Crystal; Case; Method; Remark; Result
hydroxylated α-Al2O3(0001) with a bridging OH density of 15.3 nm⁻²; gain peak (mostly the bend of OH bonded to two Al and Hf) in the infrared difference spectrum (after less before, reacting groups only, field normal to the surface, 20 cm-1 line width) of the step O-H* + Hf(MeCp)2Me(OMe) → O-Hf(MeCp)2(OMe)* + CH4, 1.4 nm² cell; r²SCAN+rVV10; "not checked against measurements; the product may have lower forms"; per-cell gain in infrared absorption intensity, given as that of one equally tall line 35 km/mol
amorphous indium gallium zinc oxide with an atomic ratio of In:Ga:Zn = 3:1:2; Zn atom (bonded to 4 O at 1.92 to 2.05 Å), defect-free, quenched sample 3; HSE06 on r²SCAN geometries; "such values missed their lab check; a learned potential made the glass"; C_Q (e²qQ/h) of ⁶⁷Zn 11.2 MHz
gas-phase ion-pair formation e⁻ + C2HF3 → CHF=CF⁺ + F⁻ + e⁻; parent molecule: trifluoroethylene; ωB97M-V//ωB97X-D3(BJ); "not checked against measurements; a ground state's spin is unsure"; 0 K thermochemical limit for the reaction 11.83 eV
w-aluminum nitride; Cr in an interstitial position (Cr(i)), in the lowest form on its migration path; DFT-HSE06; "a rival form or path lies close; the supercell may bias an open shell's anisotropy; not checked against measurements"; "lowest eigenvalue of the elastic dipole tensor in charge state +3, with the Fermi level at the VBM (positive for lattice expansion) 5.4 eV; median eigenvalue of P_ij for q = +3 and E_F = E_v (positive = lattice expansion) 6.7 eV; largest principal elastic dipole component, q = +3, Fermi level referenced to and set at the VBM (positive sign for lattice dilation) 25.4 eV"